Simulation summary

r²SCAN run on CuFeSeS (space group #35) finished: largest atomic moment = 3.22 μB, magnetisation = 0.00 T, lead of parallel spins over the best other order = -413 meV per magnetic atom
HSE06 run on NaLiMnO2 (space group #115) finished: theoretical least direct gap = 2.28 eV
HSEsol run on CsTl4F5 (space group #79) finished: theoretical band gap = 3.8 eV
r²SCAN run on Ta5Ge3C (space group #193) finished: density = 13.87 g/cm³, energy above competing phases = 4 meV/atom, cohesive energy = 7.03 eV/atom, states at Fermi level = 0.30 per eV per atom
HSE06 run on ThGeO4 (space group #141) finished: formation energy = -2.9 eV per atom
r2SCAN+U run on KV2SiO6 (space group #9) finished: largest atomic moment = 1.50 μB, magnetisation = 0.28 T, lead of parallel spins over the best other order = 11 meV per magnetic atom
r2SCAN+rVV10 run on Tl2CdSnSe4 (space group #121) finished: theoretical gap's slope with the logarithm of the volume = 2.81 eV, gap's slope with pressure = -90.8 meV per GPa, theoretical least direct gap's slope with the logarithm of the volume = 2.81 eV
r²SCAN run on TiNiSi-type MnCoGe finished: volume = 13 Å³ per atom
r2SCAN+rVV10 run on βII-Li3VO4 finished: formation energy = -2.6 eV per atom
r²SCAN run on LiMg2AlGe2 (space group #115) finished: net magnetic moment = 0.0 μB per atom
r²SCAN run on Co4H (space group #72) finished: density = 8.57 g/cm³, energy above competing phases = 126 meV/atom, cohesive energy = 4.12 eV/atom, states at Fermi level = 0.69 per eV per atom
PBEsol+DMFT at 600 K with a fixed double counting run on WMn2B2 (space group P42/mnm), double counting: fixed, kelvin: 600 finished: magnetic ions' share of the states at the poorer edge of the gap by DMFT, taken as 0 if there is no gap or a wide band sets it = 0.0 %
HSE06 run on Na2CdSnTe4 (space group #121) finished: theoretical band gap = 1.1 eV
r2SCAN+rVV10 run on TaF3 (space group #2) finished: theoretical least direct gap = 0.78 eV
r²SCAN run on La2YbSb4 (space group P-4m2) finished: density = 6.71 g/cm³, energy above competing phases = 97 meV/atom, cohesive energy = 3.97 eV/atom, states at Fermi level = 0.70 per eV per atom
r²SCAN run on MgTiV2N4 (space group #164) finished: formation energy = -1.4 eV per atom